DFT results

We ran LC-ωPBE-D3(BJ)/SMD//B3LYP-D4 with no outer waters and a literature proton hydration energy on the aqueous half-reaction [Fe(CN)5(H2O)]²⁻ + e⁻ ⇌ [Fe(CN)5(H2O)]³⁻ (ligand, in any protonation state: cyanide) (remark: the same calculation in ωB97M-V/SMD missed its lab check; the method's mean absolute error on like measurements is 0.44 V; a species may have a lower form) and found that its standard reduction potential vs SHE is -0.04 V.